Computed values

ScMoO2 (No. 15) / r2SCAN+U / mean Bader charge (Sc): 2.09 e / mean Bader charge (Mo): 0.68 e / mean Bader charge (O): -1.39 e
FeIrGa (No. 189) / r2SCAN meta-GGA / electrons per atom (filled shells, Fe 3d): 6.5 / band centre from the Fermi level (filled shells, Fe 3d): -3.50 eV / electrons per atom (filled shells, Ir 5d): 8.1 / band centre from the Fermi level (filled shells, Ir 5d): -3.24 eV / electrons per atom (filled shells, Ga 4s): 1.2 / band centre from the Fermi level (filled shells, Ga 4s): -7.56 eV